formula	symmetry	system	functional	remark	result
Ge₂COS	Cc	-1.5% (001) biaxial strain	MS2	-	directionally averaged hole effective mass (harmonic mean) 1.608 m_0
ordered AlSe₀.₇₅S₀.₂₅	P3m1	at the lattice parameters of Ga₄Se₃S	DFT-LDA	-	directionally averaged hole effective mass (harmonic mean) 0.418 m_0
ordered AlTe₀.₂₅Se₀.₂₅S₀.₅	P3m1	-	optB88-vdW	-	directionally averaged hole effective mass (harmonic mean) 0.321 m_0
WSeS	P-6m2	-2.25% uniaxial strain along [11-20]	GFN1-xTB (tight binding)	-	directionally averaged hole effective mass (harmonic mean) 0.759 m_0; strain energy 5.729 meV/atom; applied uniaxial stress (σ > 0 for tension) -4.713 GPa
LaBiSc₂O₆	P4/mmm	-	r2SCAN meta-GGA	doubtful	directionally averaged hole effective mass (harmonic mean) 1.610 m_0
ZrPCl	P3m1	-	LDA (VWN)	doubtful	directionally averaged hole effective mass (harmonic mean) 1.215 m_0
MgF2	Pa-3	-	DFT (PBEsol)	doubtful	directionally averaged hole effective mass (harmonic mean) 3.030 m_0
Hf3ZrO8	Cmmm	-	DFT (PBEsol)	doubtful	directionally averaged hole effective mass (harmonic mean) 0.704 m_0
W4S7Te	P3m1	+1.5% uniaxial strain along [11-20]	GFN1-xTB (tight binding)	doubtful	directionally averaged hole effective mass (harmonic mean) 0.711 m_0
Pb3SnTe4	P4/mmm	+1.2% biaxial strain in the (001) plane	DFT (PBE)	-	directionally averaged hole effective mass (harmonic mean) 0.101 m_0; strain energy 3.381 meV/atom; mean in-plane stress σ∥ (positive = tensile) 1.263 GPa
BiOBr	Pnma	+2.25% (001) biaxial strain	r2SCAN+D4	-	directionally averaged hole effective mass (harmonic mean) 1.127 m_0
Al₃B₅N₈	Pmm2	external pressure of 2 GPa	rev-vdW-DF2	doubtful	directionally averaged hole effective mass (harmonic mean) 1.106 m_0
zincblende MgS	-	-	r2SCAN meta-GGA	-	directionally averaged hole effective mass (harmonic mean) 0.731 m_0
NaBa₄Bi₃O	I4/mcm	uniaxial ε_[001] = +3%, ε⊥ = 0	DFT (PBEsol)	doubtful: the gap is so narrow that the bands may be inverted	directionally averaged hole effective mass (harmonic mean) 0.551 m_0
AlB₄N₄P	Cm	external pressure of 2.5 GPa	rev-vdW-DF2	doubtful	directionally averaged hole effective mass (harmonic mean) 0.454 m_0
ordered Ga₀.₂₅Al₀.₇₅N	P4̄3m	-	AM05	-	directionally averaged hole effective mass (harmonic mean) 0.634 m_0
In3GaO6	R3	+2% biaxial strain in the (0001) plane, other dimensions held	DFT (PBEsol)	doubtful	directionally averaged hole effective mass (harmonic mean) 2.747 m_0; strain energy 12.25 meV/atom
As₂O₃	P3̄m1	-	r2SCAN meta-GGA	-	directionally averaged hole effective mass (harmonic mean) 0.822 m_0
Ca₃AsSb	Pmm2	+1% (001) biaxial strain	LAK	doubtful	directionally averaged hole effective mass (harmonic mean) 1.704 m_0
ordered AlSb₀.₅As₀.₅	P4̄m2	-	rSCAN	-	directionally averaged hole effective mass (harmonic mean) 0.209 m_0
AlB₃N₄	P6̄m2	-	PBE+D3(BJ)	-	directionally averaged hole effective mass (harmonic mean) 1.245 m_0
CdMgTe2	P3m1	+1.6% biaxial strain in the (0001) plane	PBE+D3(BJ)	-	directionally averaged hole effective mass (harmonic mean) 0.290 m_0; strain energy 3.261 meV/atom; mean in-plane stress σ∥ (positive = tensile) 1.027 GPa
Ta₂O₅	Cmmm	+4.5% (001) biaxial strain	RPBE	-	directionally averaged hole effective mass (harmonic mean) 2.308 m_0
ordered Ge₀.₂₅Si₀.₇₅O₂	Cmmm	(001) biaxial strain, ε∥ = +1.6%, ε⊥ = 0	rev-vdW-DF2	-	directionally averaged hole effective mass (harmonic mean) 1.382 m_0
ordered Ta₀.₅Nb₀.₅SbO₅	Pm	-	DFT (PBEsol)	-	directionally averaged hole effective mass (harmonic mean) 1.906 m_0
ordered GeSe₀.₇₅S₀.₂₅	Cmc2₁	-	DFT-LDA	-	directionally averaged hole effective mass (harmonic mean) 0.311 m_0; relative energy vs. Pm ordering -0.292 meV/atom
ordered Bi₂Te₁.₅Se₁.₅	-	two-dimensional crystal	WC	-	directionally averaged hole effective mass (harmonic mean) 1.525 m_0
A-type Y₂O₃	P3̄m1	-0.5% (0001) biaxial strain	revPBE	-	directionally averaged hole effective mass (harmonic mean) 0.919 m_0; strain energy 0.713 meV/atom; mean in-plane stress σ∥ (positive = tensile) -1.352 GPa
BAlN₂	P4̄m2	-1.5% (001) biaxial strain	r2SCAN meta-GGA	doubtful	directionally averaged hole effective mass (harmonic mean) 0.714 m_0
Sr₄GeBr₄	P4̄3m	-	r2SCAN meta-GGA	-	directionally averaged hole effective mass (harmonic mean) 0.500 m_0
TaVO₅	Pm	at the lattice parameters of TaNbO₅	DFT-LDA	doubtful	directionally averaged hole effective mass (harmonic mean) 2.506 m_0
BaSi₆N₈	Imm2	(100) biaxial strain, ε∥ = +1%, ε⊥ = 0	r2SCAN meta-GGA	-	directionally averaged hole effective mass (harmonic mean) 1.621 m_0; strain energy 2.947 meV/atom; mean in-plane stress σ∥ (positive = tensile) 4.275 GPa